Relaxed structures from a DFT study of these cases:
- solid C8H18S2Te (SMILES CC(C)(C)S[Te]SC(C)(C)C); molecular crystal
- gaseous C8H18S2Te (SMILES CC(C)(C)S[Te]SC(C)(C)C)

They can include metastable forms, forms that only their symmetry keeps from distorting, and reference structures, such as a clean host or a free molecule. Many lattices were held, and may come from another functional.

The crystal (C8H18S2Te), relaxed in rev-vdW-DF2 with the lattice free:
{"group": "C2/c", "cell": {"a": 15.763, "b": 10.093, "c": 8.806, "beta": 122.95}, "sites": [["C", "8f", 0.1242, 0.1607, 0.4854], ["C", "8f", 0.1294, 0.2413, 0.6376], ["C", "8f", 0.1532, 0.151, 0.795], ["C", "8f", 0.2065, 0.3527, 0.6989], ["H", "8f", 0.0677, 0.0807, 0.4386], ["H", "8f", 0.0997, 0.0675, 0.7485], ["H", "8f", 0.1059, 0.2233, 0.3687], ["H", "8f", 0.1496, 0.2049, 0.8999], ["H", "8f", 0.1906, 0.4147, 0.5835], ["H", "8f", 0.1987, 0.1145, 0.5375], ["H", "8f", 0.2059, 0.4164, 0.8001], ["H", "8f", 0.2168, 0.1894, 0.2381], ["H", "8f", 0.2304, 0.1107, 0.857], ["S", "8f", 0.0022, 0.3083, 0.9677], ["Te", "4e", 0, 0.4617, 0.75]]}

A free molecule (8 C, 18 H, 2 S and 1 Te atoms), relaxed in rev-vdW-DF2:
29
pbc="F F F"
H 0.494 -3.473 1.241
H 2.222 -3.757 0.886
H 1.669 -3.578 2.577
H 3.916 -1.883 1.169
H 3.391 -0.289 1.785
H 3.414 -1.704 2.871
H 0.938 -1.295 3.442
H 0.939 0.119 2.346
H -0.26 -1.18 2.126
H -1.802 0.305 -3.241
H -3.422 0.851 -2.721
H -2.333 1.969 -3.592
H -3.667 2.484 -0.789
H -2.213 3.142 0.016
H -2.615 3.639 -1.649
H -0.272 2.908 -2.424
H 0.107 2.414 -0.746
H 0.289 1.25 -2.082
S 1.599 -1.089 -0.276
S -1.916 0.321 -0.209
Te -0.643 -1.558 -0.984
C 1.522 -3.22 1.543
C 3.208 -1.373 1.84
C 0.785 -0.969 2.399
C -2.373 1.159 -2.845
C -2.622 2.792 -0.944
C -0.327 2.077 -1.699
C 1.755 -1.712 1.484
C -1.782 1.647 -1.525
